compound & space group & theory & volume [Å³/atom] \\
\hline
Ca4P2O & I4/mmm & DFT-PBE & 22.0 \\